Computed values

Measurements on Co2P (Pnma) find a density of 7.55 g/cm³ (X-ray). cobalt phosphide (Co2P) in No. 174 was studied in DFT-r2SCAN, where its density equals 7.77 g/cm3, its formation energy with respect to competing phases equals 59 meV per atom, its cohesive energy per atom equals 4.68 eV per atom and its density of states at the Fermi level equals 0.16 per eV per atom.
Within r²SCAN+rVV10, silver bismuth telluride (Ag3BiTe4) in No. 121 is found to have a computed Eg of 0.00 eV.
Within r²SCAN+rVV10, HgZnSeS in No. 160 is found to have a modulus of rigidity (G) of 20 GPa and an elastic modulus of 54 GPa.
pyrochlore Ho2V2O7 was studied in DFT-r2SCAN (remark: 4f moments left out), where its largest atomic magnetic moment equals 0.83 μ_B, its spontaneous magnetization equals 0.19 T and its energy change from FM to the most stable non-FM ordering equals 10 meV per magnetic atom.
beta-FeMoO4 was studied in r²SCAN+U, where its net magnetic moment μ equals 0.00 μB per atom.
Within r²SCAN+rVV10, TaNi2Te3 in P21/m is found to have a bulk modulus of 38 GPa.
A (1-10) slab of potassium manganese oxide (K2Mn3O7) in No. 2 was studied in DFT-r2SCAN, where its E_vac − E_VBM equals 1.81 eV.
magnesium zinc telluride (Mg2ZnTe3) in No. 36 was studied in r²SCAN+rVV10, where its modulus of rigidity (G) equals 15 GPa and its elastic modulus equals 41 GPa.
cesium iron oxide (Cs3FeO3) in No. 14 was studied in DFT-r2SCAN, where its density equals 5.02 g/cm3, its formation energy with respect to competing phases equals -2 meV per atom and its cohesive energy per atom equals 3.73 eV per atom.
gold hafnium telluride (Au3HfTe4) in No. 215 was studied in r²SCAN+rVV10, where its density equals 9.13 g/cm3, its formation energy with respect to competing phases equals 63 meV per atom, its cohesive energy per atom equals 3.86 eV per atom and its density of states at the Fermi level equals 0.44 per eV per atom.
Cs2Li3GaO4 in Ibam was studied in DFT-r2SCAN, where its density equals 4.70 g/cm3, its formation energy with respect to competing phases equals -26 meV per atom and its cohesive energy per atom equals 3.95 eV per atom.
Within DFT-r2SCAN, bismuth platinum oxide (Bi2Pt2O7) in No. 227 is found to have a bulk modulus of 199 GPa.
Within derived from DFT (r²SCAN), cesium copper oxide (CsCuO2) in No. 63 is found to have an Eg (r2SCAN starting point of G0W0) of 1.35 eV.
intermetallic Li3Au2In3(0001) surface in No. 160 was studied in r²SCAN+rVV10, where its surface formation energy equals 0.87 J/m2.
Within DFT-HSE06, lithium scandium fluoride (LiScF4) in No. 60 is found to have a computed Eg of 8.95 eV.
Within derived from r²SCAN and from the RPA on formation and cohesion (on r²SCAN's orbitals), rutile-type TaO2 is found to have an abs(ΔEf(RPA) − ΔEf(DFT)) of 0.098 eV per atom.
Sc2Ge2O7 in No. 227 was studied in DFT-r2SCAN, where its r2SCAN high-frequency relative permittivity equals 4.40.
Within DFT-r2SCAN, potassium nickel fluoride (K2Ni3F8) in No. 12 (remark: the magnetic order is undecided) is found to have a net magnetic moment μ of 0.46 μB per atom.
calcium niobium oxide (Ca2NbO4) in No. 55 was studied in DFT-r2SCAN, where its modulus of rigidity (G) equals 62 GPa and its elastic modulus equals 160 GPa.
Within DFT-r2SCAN, Sb2O5 in No. 15 is found to have a bulk modulus of 151 GPa.
MnFe3Si4 in R3 was studied in DFT-r2SCAN, where its largest atomic magnetic moment equals 2.23 μ_B, its spontaneous magnetization equals 0.68 T, its magnitude of the spin polarization at the Fermi level equals 80 % and its energy change from FM to the most stable non-FM ordering equals 12 meV per magnetic atom.
Within r²SCAN+rVV10, rubidium potassium silver antimonide (RbK2Ag3Sb2) in No. 166 is found to have a density of 4.93 g/cm3, a formation energy with respect to competing phases of -14 meV per atom and a cohesive energy per atom of 2.63 eV per atom.
sodium barium aluminum hydride (NaBaAlH6) in No. 216 was studied in DFT-r2SCAN (remark: the crystal is unstable), where its ΔE for H2 release equals 0.41 eV per molecule.
The (101) surface of Mg2Si2AsP3 in C2 was studied in DFT-r2SCAN, where its surface formation energy equals 0.87 J/m2.